crystal & space group & case & method & theoretical band gap [eV] & experiment \\
\hline
AlSb & - & - & GW (G0W0 from PBE) & 1.70 & band gap 1.58 eV (zincblende, 300 K) \\
InBiSe & P3m1, trigonal & -0.8% (0001) biaxial strain & PBE+D3(BJ) & 0.00 & - \\